Calculated properties

HSE06 predicts that B2 LuIr [Pm-3m] (r2SCAN structure) has a ballistic-limit conductance per cross-sectional area, current crossing the (001) plane of 0.315 ×10¹⁵ S/m², a ballistic-limit conductance per cross-sectional area, current crossing the (110) plane of 0.348 ×10¹⁵ S/m² and a ballistic-limit conductance per cross-sectional area, current crossing the (111) plane of 0.364 ×10¹⁵ S/m².

transition-state theory on r2SCAN+rVV10 (no better than guessing on published processes) predicts that the initial uptake of tetrakis(dimethylamido)hafnium with no inhibitor on bare C54-TiSi2(001) versus amorphous HfO2 with 6.7 OH per nm² (precursor at 10 Pa) (remark: this method missed its lab check on sticking probabilities; first steps on ideal surfaces, not a film's selectivity; one patch of a glass that a learned potential made; the slab has a lower form; this approach missed its lab check on selectivity; uptake on TiSi2(001) may be too high) has a decimal log of the ratio of uptake rates on TiSi2(001) and on HfO2 at 150 °C of 0.0, a decimal log of the ratio of uptake rates on TiSi2(001) and on HfO2 at 250 °C of 0.0 and a decimal log of the ratio of uptake rates on TiSi2(001) and on HfO2 at 350 °C of 0.0.

r2SCAN predicts that Si on Ga's site next to interstitial N in wurtzite GaN [P63mc] (charge 0, Cs symmetry, local vibrational mode: the highest of 11) has a proportion of the vibrational mode's kinetic energy localised on the nitrogen of the defect of 0.65, a fractional contribution to the kinetic energy of the mode from one nitrogen atom located 1.45 Å from the defect nitrogen of 0.25, a proportion of the vibrational mode's kinetic energy localised on the silicon of the defect of 0.09 and a vibration angle of the defect's N atom with respect to the c-axis of 10 degrees.

HSE06 on r2SCAN geometries gives a Zn atom (bonded to 4 O; 3.09 Å from the defect) at interstitial H (charge +1; as a hydroxyl; nearest metals Zn at 2.5 Å, Ga at 2.7 Å, In at 2.8 Å, Zn at 2.9 Å and Zn at 3.0 Å) in low-density amorphous InGaZnO4 (5.53 g/cm³) (remark: such values missed their lab check; a learned potential made the glass; the sign means little, as η is near 1) a QCC C_Q for Zn-67 of 18.8 MHz.

rev-vdW-DF2 predicts that adsorbed CH3CH2CH2C on Co/Si-terminated CoSi(100) has a shortest C-Si distance (adsorbate C, surface Si) of 1.83 angstrom, a shortest C-Co distance (adsorbate C, surface Co) of 2.15 angstrom and a d_max(C-C) within the adsorbate of 1.53 angstrom.

scalar-relativistic Hartree-Fock predicts that a pair of neutral Sc and Ga atoms in vacuum (lowest electronic state found, relative to the separated-atom limit) (remark: not checked against measurements) has an energy relative to the separated atoms at R = 0.2 Å of 11870.0 eV, an energy relative to the separated atoms at R = 0.25 Å of 7220.2 eV, an energy relative to the separated atoms at R = 0.3 Å of 4665.2 eV, an energy relative to the separated atoms at R = 0.35 Å of 3187.6 eV, an energy relative to the separated atoms at R = 0.4 Å of 2280.2 eV and an energy relative to the separated atoms at R = 0.45 Å of 1649.5 eV.

LAK on r2SCAN geometries gives Ta-substituted beta-Ga2O3 (C2/m, Ga-site fraction 2.5%, dopant concentration 9.5×10²⁰ cm⁻³) (neutral dopants periodically arranged on sites with 6-fold oxygen coordination, undoped lattice constants from r2SCAN, SOC omitted) (remark: the same calculation in HSE06 missed its lab check) a calculated ΔEg on doping (host-like band edges) of 0.020 eV.

RPBE at r2SCAN's lattice gives a pair made of substitutional C on the O site and substitutional N on the O site (C_O–N_O) in corundum (alumina) (charge +3, C1 symmetry, local vibrational mode: the 2nd highest of 2, shared by the defect's C and N) (remark: its lab check passed, but had no case like this; may lie within the host's longitudinal optical band) a mode frequency (harmonic) of 897 1/cm.

ωB97X-D3(BJ) predicts that gaseous MoO2(OMe) (name: methoxodioxomolybdenum) has a Mo Hirshfeld charge of 0.89 e, a charge from Hirshfeld population analysis on each terminal O bound to the central Mo of -0.38 e, a Hirshfeld charge on the methoxy ligand of -0.13 e, a Hirshfeld Nα − Nβ for the Mo atom of 0.94, a Hirshfeld spin on each terminal O bound directly to the central Mo of 0.03 and a Hirshfeld spin population of the methoxide ligand of 0.01.

r2SCAN ΔSCF on r2SCAN+rVV10 geometries predicts that an F atom (bonded to Ti of the surface) of adsorbed atomic F on bare TiN(100) (coverage 0.86 per nm²) (remark: not checked against measurements) has a chemical shift of the fluorine 1s binding energy relative to fluorine bonded to hydrogen in HF vapour, corrected by adding the work function of the adsorbate-free surface of -7.57 eV, a F 1s initial-state shift vs. H-bound F in HF(g), adsorbate-free surface work function added of -2.52 eV and a F 1s BE shift due to final-state effects, referenced to F bound to H in HF vapor (WF of the adsorbate-free surface added to the BE) of -5.05 eV.

r2SCAN+rVV10 predicts that a single V adatom on substrate-free graphene with a Stone-Wales defect (at its adsorption site) (remark: this method missed its lab check) has a d⊥ from the sheet mid-plane of 1.67 angstrom.

r2SCAN gives Ti on the Si site at the (112)[1-10] symmetric tilt grain boundary in C11b WSi2 (one segregated atom for every 0.82 nm² of boundary) (remark: not checked against measurements; the solute relaxes over 1 Å off that site) a segregation energy at the most stable site, relative to a substitutional site in bulk WSi2 (negative = favorable segregation) of -1.44 eV.

r2SCAN predicts that an O vacancy with added H near the interface of amorphous SiO2 on amorphous InGaZnO4 (1.3 Å into the amorphous InGaZnO4 from interface 1) (remark: one site in one model; a metastable level in HSE06; the glass itself may hold the carrier; the passivant doesn't stay bonded at the defect; includes a wider rearrangement of the stack; the same calculation in HSE06 missed its lab check) has a Fermi level above the amorphous InGaZnO4 VBM at which charge states +2 and +1 have equal formation energy of 0.70 eV.

RPBE//rev-vdW-DF2 gives the loss of one H atom from adsorbed NH3 to the Mo(321) surface, leaving NH2* and H*, at a carbon precoverage of 9.0 atoms per nm² (surface cell area 1.11 nm²) (remark: the surface itself rearranges; the search may have missed a lower arrangement of the layer; may include a further rebuilding of the surface; any barrier to entering the layer is left out) a transition-state level on the energy profile, with the gas-phase reactant as zero of 0.25 eV.

LDA predicts that HfO2:(La,Ta) in the polar Pca2₁ phase, on 6.25% and 6.25% of cation sites respectively ((001) film, equibiaxial strain +2%, one SQS realization, cell contents Hf28La2Ta2O64) (remark: not checked against measurements) has a lattice parameter a of 5.307 angstrom, a unit-cell edge b of 5.117 angstrom and a unit-cell parameter c of 4.967 angstrom.

r2SCAN + spin-orbit coupling + Boltzmann transport with a constant mean free path gives Pd2Be [I4/mmm, no. 139] (r2SCAN-relaxed structure) (remark: the same calculation in r2SCAN missed its lab check) a Hall carrier density at 295 K from the absolute value of the average Hall coefficient of 21.1 ×10²² cm⁻³ and a μH/λ at 295 K (mean free path λ in nm) of 0.323 cm²/(V s).

r2SCAN+rVV10 gives the etch step (*O)3SiH + HF(g) + NH3(g) → (*O)3SiF + H2(g) + NH3(g) (HF replacing H, with NH3 as the proton's relay) on α-cristobalite SiO2(101) with 4.9 Si-H per nm² (1.63 nm² surface cell) (remark: the saddle covers only a later part of the step; charges from the smooth valence density) a Bader charge of the reacting Si atom at the transition state of 3.20 e, a Bader charge of the reacting F atom at the transition state of -0.86 e and a Bader charge of the reacting N atom at the transition state of -1.28 e.

PBEsol gives dysprosium-doped HfO2 in the polar Pca2_1 phase, Dy on 12.5% of cation sites with compensating V_O on 3.12% of O sites (stress-free, one Hf28Dy4O62 SQS, homogeneous ferroelectric reversal along the tetragonal-mediated path) (remark: the same calculation in r2SCAN+rVV10 missed its lab check; real films switch at far lower fields) a forward intrinsic coercive field (maximum-slope estimate from the switching path) of 9.0 MV/cm and an intrinsic coercive field from the maximum slope of the switching path, backward of 2.6 MV/cm.

TASK on r2SCAN geometries gives SiGe (F-43m) with P on 6.25% of the Si sites (1.5×10²¹ cm⁻³) (ordered alloy, periodic array of neutral dopants, at the undoped r2SCAN lattice, no spin-orbit coupling) (remark: the same calculation in HSE06 missed its lab check; the sampled k-points may miss some valleys) an EF relative to the VB edge of 1.431 eV, an electron optical mass of 0.396 m_e and a Drude plasma frequency of 2.26 eV.

HSE06 on r2SCAN geometries predicts that a Zn atom (neighbours O at 1.81, 1.86 and 2.03 Å; nearest metal Zn at 2.76 Å; 4.17 Å from the defect) at an O vacancy (charge +1; the missing O was bonded to 4 Zn; nearest metals Zn at 1.8 Å, Zn at 1.9 Å, Zn at 2.0 Å, Zn at 2.4 Å and Zn at 3.1 Å) in amorphous Ga-Zn-O with Ga:Zn = 1:5 (remark: a learned potential made the glass; this form is never the stable one in HSE06) has a s-channel spin population in the atom's projector augmented-wave sphere of 0.004 electrons, an atomic p spin population (PAW sphere) of 0.002 electrons and an on-site d spin population (PAW sphere) of 0.000 electrons.

scalar-relativistic Hartree-Fock predicts that an isolated pair of neutral Br and Rh atoms (lowest electronic state found, relative to the separate atoms) (remark: not checked against measurements; the basis may hold a barely bound electron too tightly) has an energy relative to the separated atoms at R = 0.35 Å of 6487.2 eV and an energy relative to the separated atoms at R = 0.4 Å of 4576.3 eV.

HSE06 gives Si on C's site near the interface of SiO2 on the polar faces of 4H-SiC (1.1 Å into the 4H-SiC from interface 1, the Si face, (0001), of 4H-SiC against SiO2, at a site bonded to 4 Si) (remark: one site in one model; one charge is only metastable; this method missed its lab check; includes rebonding) a vertical transition level for charge +2 to +1 above the VBM of 4H-SiC of 1.66 eV, a reorganization energy in the final charge state, q = +2 → +1 of 1.82 eV and a 1D configuration coordinate offset ΔQ, charge states +2/+1 of 6.9 amu^½ Å.

HSE06 predicts that Te on O's site in beta-Ga2O3 [C2/m] (on the O site with 3 Ga neighbours at a mean 1.91 Å, net spin 0 μB at charge +4 and 1 μB at charge +3) (remark: the same atoms are lower as another defect; one charge is never the lowest (negative U)) has a mass-weighted lattice relaxation ΔQ between the +4 and +3 charge states of 5.67 amu^½ Å and a maximum atomic displacement between charge states +4 and +3 of 0.79 angstrom.

PBEsol on HSE06 geometries gives a pair made of substitutional F on the C site and substitutional N on the C site (F_C–N_C) in 4H-silicon carbide (4H polytype, charge -1, spin 1/2, on the hexagonal site of C and the quasi-cubic site of C, about C1 symmetry, nucleus: C with 4 Si at 1.85 to 1.88 Å, 1.88 Å from the atom with the most spin) an A_iso(¹³C) of 30.4 MHz, a ¹³C anisotropic hyperfine parameter b (A∥ = a + 2b) of 3.58 MHz and a net spin within the atom's Voronoi cell of 0.042 electrons.

LDA gives C:HfO2 in the antipolar Pbca phase, 12.5 cation% C (cell and ions relaxed to zero stress, single Hf28C4O64 SQS cell) (remark: not checked against measurements) a pseudocubic short-axis length of 4.982 angstrom, an intermediate pseudocubic lattice constant of 5.013 angstrom and a longest pseudocubic lattice parameter of 5.175 angstrom.

r2SCAN+rVV10//rev-vdW-DF2 gives CHCHCHCHCHCHCC(ads) on Cu(111) (remark: the same calculation in rev-vdW-DF2 missed its lab check) a formation energy w.r.t. CH4(g) + H2(g) of 11.67 eV.

HSE06 on r2SCAN+rVV10 geometries gives a free-standing (0001) film of 4 cation layers cut from hexagonal (P-3m1) La2O3 (indexed on a 3.9 × 3.9 × 6.1 Å cell, in-plane lattice relaxed, with areas as cut, bare) (remark: not checked against measurements; the k-mesh can miss a band edge) an EA (bulk band edge, mean of both faces) of 1.04 eV.

r2SCAN+rVV10 predicts that (Mg, Si)-codoped w-AlN with Mg on 16.7% and Si on 16.7% of cation sites ((0001) film, equibiaxial strain -2%, one SQS realization, cell contents Al32Mg8Si8N48) has a mean in-plane Born effective charge of Al (plane normal to c) of 2.54 e, a mean c-axis Born effective charge of Al of 2.68 e, a mean in-plane Born effective charge of Mg (plane normal to c) of 1.82 e, a mean c-axis Born effective charge of Mg of 1.95 e, a mean in-plane Born effective charge of Si (plane normal to c) of 3.08 e and a mean c-axis Born effective charge of Si of 3.18 e.

CCSD(T)//ωB97X-D3(BJ) gives the gas-phase dissociative electron attachment e⁻ + Si(CF3)2 → Si(CF3)⁻ + CF3 (remark: not checked against measurements) an Eth (thermochemical, 0 K) of 1.08 eV.

PBE0-D3(BJ) on r2SCAN+rVV10 geometries gives the reaction Hf-O + H2O → Hf-OH + H-O of one molecule with one Hf-O bond in amorphous Hf2Si2O5N2 (at one 1.96 Å bond picked for a low product, with the attacked Hf bonded to 6 O, and the leaving O to 2 Hf at an angle of 147° to the bond) (remark: the same calculation in r2SCAN+rVV10 missed its lab check on reaction energies; a learned potential made the glass; other bonds change too; the search is unsure in glasses with a metal; the attacked bond doesn't fully break) a reaction energy relative to the gas-phase molecule and the pristine glass (negative = exothermic) of -2.24 eV.

LDA gives charge-compensated Al-doped tetragonal Hf0.5Zr0.5O2 (P42/nmc) with Al on 6.25% of cation sites and vacancies on 1.56% of O sites (film constrained in plane to the (111) net of the polar phase, biaxially strained by -1%, own lowest-energy orientation, alloy modeled by one Hf15Zr15Al2O63 SQS) (remark: the same calculation in r2SCAN+rVV10 missed its lab check; the tetragonal cell is distorted, and is tetragonal only on average) an energy relative to the polar o-phase (Pca2_1) film of -3.2 meV per formula unit.

r2SCAN+rVV10 predicts that a vacuum-separated HfO2 (-111) slab containing 5 cation layers and constructed from the monoclinic structure (space group P21/c) (double-sided H2O adsorption, 5 per side per 44 Å² cell) (remark: this method missed its lab check) has a surface formation energy (mean of both faces, relative to the crystal and free H2O at 0 K) of -0.71 J/m² and an adsorption energy per H2O relative to the bare film (negative if favorable) of -1.203 eV.